Simulation summary

Ga3VO7 in R3m, +2% biaxial strain in the (11-20) plane, other dimensions held; PBEsol; calculated smallest direct gap: 3.311 eV
BaAgN$_{2}$ in P4/mmm, tetragonal, lattice fixed to that of BaAgO$_{2}$; PBEsol; resistivity times mean free path, ρλ (in the basal plane): 7.055 10⁻¹⁶ Ω m²; resistivity times mean free path, ρλ (along c): 12.24 10⁻¹⁶ Ω m²
Cs$_{2}$Li$_{4}$AsSb in Pmm2, orthorhombic; PBEsol; formation energy: -0.58 eV/atom
Rb$_{3}$Ag$_{3}$Sb$_{2}$ in R-3m, rhombohedral; PET-OMat-S+D3(BJ) (machine-learned potential); lowest optical phonon at the zone centre (negative if imaginary): 39.29 cm⁻¹
Ti5MoC3N3 in P3m1; PBEsol; bulk modulus: 295 GPa
ScCoZn in Imma, orthorhombic; PBEsol; lowest optical phonon at the zone centre (negative if imaginary): 73.56 cm⁻¹
YSc2Al3N6 in P-3m1; PET-OMat-S (machine-learned potential); elastic constant C44: 137.0 GPa; Poisson's ratio (Hill average): 0.230; longitudinal speed of sound in a polycrystal: 9.187 km/s; transverse speed of sound in a polycrystal: 5.442 km/s; elastic Debye temperature: 819.8 K
SnSiO$_{4}$ in C222$_{1}$, orthorhombic; PBEsol; static dielectric constant: 5.5
WHfTiO$_{6}$ in P312, trigonal; LDA; density of states within about 0.2 eV of the Fermi level: 0.601 states/eV per atom; spin polarisation near the Fermi level: 21.90 %; largest spin moment on one atom: 0.702 μB
GdAgTe$_{2}$ in P-42$_{1}$m, tetragonal; MACE-MPA-0+D3(BJ) (machine-learned potential); volume: 28.6 Å³/atom
PdCuBiO in P4/nmm; r2SCAN; density: 8.770 g/cm³; mean distance to the nearest neighbour: 2.356 Å; lattice constant a: 3.937 Å; lattice constant c: 9.648 Å; mean distance from the Bi site to its 5 nearest neighbours: 2.773 Å
rutile SnO$_{2}$ in P4$_{2}$/mnm, tetragonal, ε$_{biax}$ = -3.6% in the (100) plane; rigid-ion Morse (force field) (remark: without LO-TO splitting); highest zone-center phonon: 888 cm-1 [expt.: unstrained SnO2 (rutile, P42/mnm): highest zone-centre phonon 776 cm⁻¹ (B2g Raman)]
MnFeCo2Ni6 in Pm; SevenNet-l3i5 (machine-learned potential); bulk modulus: 186 GPa
Hf$_{2}$RuCu in Fm-3m, cubic; r2SCAN; lattice constant a: 6.465 Å; density: 12.82 g/cm³; mean distance to the nearest neighbour: 2.799 Å
Hf$_{4}$CoAl in I422, tetragonal; r2SCAN; elastic constant C33: 163.2 GPa; elastic constant C44: 44.04 GPa; Poisson's ratio (Hill average): 0.372; longitudinal speed of sound in a polycrystal: 3.861 km/s; transverse speed of sound in a polycrystal: 1.741 km/s; elastic Debye temperature: 219.9 K
Fe$_{4}$Ga$_{3}$ in I4/mmm, tetragonal, lattice fixed to that of Fe$_{4}$Al$_{3}$; LDA; density of states within about 0.2 eV of the Fermi level: 0.539 states/eV per atom; spin polarisation near the Fermi level: -20.04 %; largest spin moment on one atom: 2.396 μB
Ba$_{2}$SrMg$_{2}$P$_{4}$ in C2/m, monoclinic; PBEsol (remark: without LO-TO splitting); highest zone-center phonon: 399 cm-1
MgZn$_{3}$O$_{4}$ in P-43m, cubic, at 4 GPa; PET-MAD-S 1.6+D3(BJ) (machine-learned potential); volume: 11.4 Å³/atom
In3Al2P5 in I-4m2, -2% biaxial strain in the (001) plane; r2SCAN; lattice constant a: 3.969 Å; lattice constant c: 29.30 Å; density: 3.982 g/cm³; mean distance to the nearest neighbour: 2.451 Å; shortest distance from In to its first shell of neighbours: 2.519 Å; longest distance from In to its first shell of neighbours: 2.530 Å
PdRh2 in Immm; r2SCAN; density: 12.26 g/cm³; mean distance to the nearest neighbour: 2.685 Å; lattice constant a: 2.725 Å; lattice constant b: 3.815 Å; lattice constant c: 8.137 Å; mean distance from the Pd site to its 12 nearest neighbours: 2.716 Å
Cs$_{2}$Li$_{3}$At$_{5}$ in C2/m, monoclinic, ε$_{biax}$ = +2.4% in the (100) plane; r2SCAN; volume: 43.8 Å³/atom
CdY$_{3}$N in Pm-3m, cubic; r2SCAN; volume: 22.4 Å³/atom
Zr$_{3}$S$_{4}$Te$_{2}$ in P3m1, trigonal; r²SCAN+D3(BJ); volume: 25.3 Å³/atom
Sn$_{4}$Ge$_{2}$SeTe$_{5}$ in P3m1, trigonal; PET-OMat-S (machine-learned potential) (remark: without LO-TO splitting); highest zone-center phonon: 160 cm-1
Al$_{6}$PAs$_{5}$ in P-4m2, tetragonal, at 1 GPa; PET-OMat-S (machine-learned potential); volume: 22.8 Å³/atom
Ba2ZnAl in R3m; PBEsol (remark: doubtful); Drude plasma energy (along c): 1.907 eV; resistivity times mean free path, ρλ (along c): 32.28 10⁻¹⁶ Ω m²
V$_{3}$Nb$_{5}$ in P4/mmm, tetragonal; PET-OMat-S (machine-learned potential); volume: 16.5 Å³/atom
Ta$_{5}$W$_{3}$N$_{8}$ in C2/m, monoclinic; HISS+SOC; volume: 10.3 Å³/atom
RbK3Tl2I6 in No. 5; r2SCAN; mean distance from K to its 6 nearest neighbours: 3.550 Å; mean distance from Rb to its 6 nearest neighbours: 3.638 Å
SrLaO$_{4}$ in Cm, monoclinic, ε$_{biax}$ = +2.25% in the (100) plane; WC; calculated band gap: 0.00 eV
Ta$_{2}$NbB$_{4}$ in Immm, orthorhombic, lattice fixed to that of Ta$_{2}$VB$_{4}$; HISS; density of states within about 0.2 eV of the Fermi level: 0.207 states/eV per atom
TaTi3Sb2P2 in P3m1; r2SCAN (remark: without LO-TO splitting); highest zone-center phonon: 415 cm-1